Compound, Space group, Theory, Formation energy from the elements [eV atom⁻¹]
Ag3 Mg2 Y1, "P4/mmm, tetragonal", optB88-vdW, -0.29
Ag1 Sc1 Zn2, "Fm-3m, cubic", r2SCAN, -0.29
Ti2AlC MAX phase, P63/mmc, PET-OMAD-S (machine-learned potential), -0.76
Ag1 Ga1 Zr4, "I422, tetragonal", r2SCAN+SOC, -0.24